First-principles data

beta-Si3N4 [P63/m], O on N's site next to interstitial O, in its lowest form at each charge; DFT-HSE06 (remark: not checked against measurements); acceptor ionization energy (0/−): 1.26 eV; ∂(ε(0/-1) − E_VBM)/∂P: -7 meV/GPa; shift per unit pressure of the (0/-1) trap depth measured from the conduction band edge, EC − ET: 21 meV/GPa
zinc blende SiGe, Hg at the Si position, ordered alloy, total magnetic moment 1 μB for q = -1 and 0 μB for q = -2; DD-r2SCAN; transition level ε(−/2−) measured from the VBM: 0.62 eV; transition level ε(−/2−) measured down from the CBM: 0.47 eV
2H-MoSe2 [P63/mmc], C on Mo's site; r2SCAN+rVV10 with HSE06 band edges; transition level ε(+/0) measured from the VBM: 0.24 eV; donor ionization energy (+/0): 1.15 eV; acceptor ionization energy (0/−): 0.49 eV; transition level ε(0/−) measured down from the CBM: 0.90 eV
InAl7N8 [Cm, no. 8], W at the Al position, ordered-alloy cell, site 4b, N coordination number 4, mean interatomic distance to these N atoms 1.90 Å; G0W0@r2SCAN + r2SCAN relaxation energies (remark: spin-orbit coupling matters here, and is left out; less sure for a partly filled d or f shell; an unsure finite-size correction; the host's gap may be too narrow; not converged with the cell's size; not checked against measurements); transition level ε(3+/2+) measured from the VBM: 1.76 eV
Zn replacing one Sn atom in isolated 1L puckered SnSe; dielectric-dependent range-separated hybrid r2SCAN (remark: one charge is never the lowest in HSE06 (negative U); such values missed their lab check); transition level ε(−/2−) measured from the VBM: 1.87 eV; transition level ε(−/2−) measured down from the CBM: 0.32 eV; position of the -1/-2 defect transition level relative to E_vac: -3.21 eV
wurtzite CdS [P63mc], interstitial Co; DD-RSH-CAM (remark: a lower state may be missing; less sure for a partly filled d or f shell; this method missed its lab check); transition level ε(2+/+) measured from the VBM: 2.29 eV; transition level ε(2+/+) measured down from the CBM: 0.52 eV
Sc substituting for W in free-standing monolayer 2H-WS2; rev-vdW-DF2 (remark: such values missed their lab check); transition level ε(+/0) measured from the VBM: -0.16 eV; donor ionization energy (+/0): 2.03 eV; position of the +1/0 defect transition level relative to E_vac: -6.09 eV; acceptor ionization energy (0/−): 0.69 eV; transition level ε(0/−) measured down from the CBM: 1.17 eV; position of the 0/-1 defect transition level relative to E_vac: -5.24 eV
diamond cubic Si [Fd-3m], Au on Si's site next to Te on Si's site, net spin 2 μB at charge +1 and 1 μB at charge 0; DD-r2SCAN (remark: the spin is unsure); transition level ε(+/0) measured from the VBM: 0.47 eV; donor ionization energy (+/0): 0.68 eV
gallium nitride, Mn at the Ga position, total magnetic moment 3 μB for q = +1 and 4 μB for q = 0; HISS (remark: this method missed its lab check); transition level ε(+/0) measured from the VBM: 0.85 eV; donor ionization energy (+/0): 3.20 eV
aluminum nitride, interstitial Mn; G0W0@r2SCAN + r2SCAN relaxation energies (remark: a lower state may be missing; less sure for a partly filled d or f shell; the host's gap may be too narrow; not converged with the cell's size; not checked against measurements); transition level ε(2+/+) measured from the VBM: 2.94 eV
4H-silicon carbide, Fe at the C position, at the 2a Wyckoff position with 4 Si nearest neighbours, average distance 1.89 Å; r2SCAN with HSE06 band edges (remark: less sure for a partly filled d or f shell; a charge may not be stable; the host's gap may be too narrow; this method missed its lab check); transition level ε(0/2−) measured from the VBM: 3.06 eV; transition level ε(0/2−) measured down from the CBM: 0.08 eV
substitutional Cl on the Se site in freestanding 1T-HfSe2 monolayer; r2SCAN+rVV10 with spin–orbit coupling (remark: a shallow level, mostly set by the cell's size; depends on the cell's size; such values missed their lab check); transition level ε(+/0) measured from the VBM: 0.59 eV; donor ionization energy (+/0): 0.19 eV; position of the +1/0 defect transition level relative to E_vac: -5.12 eV
substitutional Zr on the Se site in freestanding 1T-ZrSe2 monolayer; DFT-HSE06 (remark: depends on the cell's size; the carrier is lower when delocalised; the same atoms are lower as another defect; such values missed their lab check); acceptor ionization energy (0/−): 1.35 eV; transition level ε(0/−) measured down from the CBM: -0.14 eV; position of the 0/-1 defect transition level relative to E_vac: -4.83 eV
wurtzite beryllium oxide [P6_3mc, no. 186], B at the O position; DD-RSH-CAM (remark: an unsure finite-size correction; the host's gap may be too wide); transition level ε(5+/3+) measured from the VBM: 3.49 eV; transition level ε(5+/3+) measured down from the CBM: 8.18 eV
W on Mo's site beside a vacancy of Te in free-standing monolayer 2H-MoTe2; dielectric-dependent range-separated hybrid r2SCAN (remark: such values missed their lab check); transition level ε(+/0) measured from the VBM: -0.29 eV; donor ionization energy (+/0): 2.19 eV; position of the +1/0 defect transition level relative to E_vac: -5.69 eV; acceptor ionization energy (0/−): 1.34 eV; transition level ε(0/−) measured down from the CBM: 0.56 eV; position of the 0/-1 defect transition level relative to E_vac: -4.06 eV
m-zirconia, Co at the Zr position, total magnetic moment 4 μB for q = -1 and 3 μB for q = -2; DFT-HSE06; transition level ε(−/2−) measured from the VBM: 2.08 eV; transition level ε(−/2−) measured down from the CBM: 3.21 eV
α-germanium telluride, interstitial Mn; DD-RSH-CAM (remark: a lower state may be missing; spin-orbit coupling matters here, and is left out; a less sure level; may be too deep; less sure for a partly filled d or f shell; this method missed its lab check); transition level ε(2+/+) measured from the VBM: 0.38 eV; transition level ε(2+/+) measured down from the CBM: 0.16 eV
Pb2ZrTiO6 [R3m], N on O's site, on the 9b site with 1 Zr + 1 Ti + 1 Pb neighbours at a mean 2.19 Å; r2SCAN with HSE06 band edges (remark: the host's gap is unsure; this method missed its lab check); transition level ε(4+/−) measured from the VBM: 1.22 eV; transition level ε(4+/−) measured down from the CBM: 2.66 eV
substitutional C on the S site in freestanding 1T-HfS2 monolayer; r2SCAN+rVV10 (remark: such values missed their lab check); transition level ε(2+/+) measured from the VBM: -0.04 eV; transition level ε(2+/+) measured down from the CBM: 1.66 eV; position of the +2/+1 defect transition level relative to E_vac: -6.74 eV
magnesium oxide, interstitial Ni; r2SCAN with HSE06 band edges (remark: a lower state may be missing; less sure for a partly filled d or f shell; an unsure finite-size correction; the carriers may be the host's own; a charge may not be stable; the host's gap may be too narrow); transition level ε(3+/2+) measured from the VBM: 0.38 eV; transition level ε(3+/2+) measured down from the CBM: 6.16 eV
free-standing 2H-MoS2 ML with W at one Mo site and an H atom adsorbed beside it; rev-vdW-DF2 (remark: such values missed their lab check); transition level ε(+/0) measured from the VBM: 0.95 eV; donor ionization energy (+/0): 0.78 eV; position of the +1/0 defect transition level relative to E_vac: -5.21 eV; acceptor ionization energy (0/−): 1.65 eV; transition level ε(0/−) measured down from the CBM: 0.08 eV; position of the 0/-1 defect transition level relative to E_vac: -4.51 eV
t-hafnium oxide, C at the O position; DD-RSH-CAM (remark: an unsure finite-size correction); transition level ε(6+/2−) measured from the VBM: 4.13 eV; transition level ε(6+/2−) measured down from the CBM: 3.19 eV
an extra In atom in organosilicate glass (SiCOH) with one methyl group to each Si, mean over cells' lowest sites; DFT-r2SCAN (remark: not checked against measurements; the glass is a bond-switching model); transition level ε(+/0) measured from the VBM: 3.98 eV
corundum (alumina), Ir at the Al position, total magnetic moment 1 μB for q = +1 and 0 μB for q = 0; DD-r2SCAN; transition level ε(+/0) measured from the VBM: 3.30 eV; donor ionization energy (+/0): 6.85 eV
Al adatom on free-standing monolayer GaSe; rev-vdW-DF2 (remark: such values missed their lab check); transition level ε(2+/+) measured from the VBM: -0.97 eV; transition level ε(2+/+) measured down from the CBM: 2.84 eV; position of the +2/+1 defect transition level relative to E_vac: -6.99 eV; transition level ε(+/−) measured from the VBM: 1.70 eV; transition level ε(+/−) measured down from the CBM: 0.16 eV; position of the +1/-1 defect transition level relative to E_vac: -4.32 eV
aluminum arsenide, interstitial Cu; DD-RSH-CAM + a hydrogenic model with r2SCAN's band mass (remark: a lower state may be missing; less sure for a partly filled d or f shell; this method missed its lab check); transition level ε(+/0) measured from the VBM: 2.19 eV; donor ionization energy (+/0): 0.04 eV
YAG (YAG) [Ia-3d, no. 230], As at the Y position; G0W0@r2SCAN + r2SCAN relaxation energies (remark: a charge may not be stable; the host's gap may be too narrow; not converged with the cell's size; not checked against measurements); transition level ε(2+/+) measured from the VBM: 2.02 eV; transition level ε(+/0) measured from the VBM: 1.91 eV
antimonselite (antimony selenide), C at the Sb position, at the 4c position, 5 × Se at ⟨d⟩ = 2.84 Å; DFT-HSE06 (remark: not checked against measurements); transition level ε(+/0) measured from the VBM: 0.99 eV; donor ionization energy (+/0): 0.47 eV; acceptor ionization energy (0/−): 1.29 eV; transition level ε(0/−) measured down from the CBM: 0.18 eV
gallium arsenide, Ru at the Ga position, total magnetic moment 0 μB for q = +1 and 1 μB for q = 0; DD-r2SCAN; transition level ε(+/0) measured from the VBM: 0.63 eV; donor ionization energy (+/0): 0.72 eV
vacancy on an outer site of N in free-standing monolayer MoSi2N4; rev-vdW-DF2 (remark: such values missed their lab check); transition level ε(+/0) measured from the VBM: 0.25 eV; donor ionization energy (+/0): 1.51 eV; position of the +1/0 defect transition level relative to E_vac: -5.33 eV; acceptor ionization energy (0/−): 1.07 eV; transition level ε(0/−) measured down from the CBM: 0.69 eV; position of the 0/-1 defect transition level relative to E_vac: -4.51 eV
germanium, Cr on a lattice site, total magnetic moment 3 μB for q = -1 and 4 μB for q = -2; DFT-r2SCAN (remark: one charge would lose its carrier to a band; this level is far from its measurements; this method missed its lab check); transition level ε(−/2−) measured from the VBM: 0.67 eV; transition level ε(−/2−) measured down from the CBM: -0.23 eV; vs experiment: Ge (Fd-3m): defect level above the valence band 0.07 eV (for Cr, double acceptor, first ionization), defect level below the conduction band 0.364 eV (single crystal, for Cr, substitutional, acceptor, 2-/3-, apparent activation energy, DLTS)
rutile GeO2 [P42/mnm], As on Ge's site, in its lowest form at each charge; DFT-HSE06 (remark: not checked against measurements); transition level ε(+/−) measured from the VBM: 3.66 eV; ∂(ε(+1/-1) − E_VBM)/∂P: 37 meV/GPa; shift per unit pressure of the (+1/-1) trap depth measured from the conduction band edge, EC − ET: 16 meV/GPa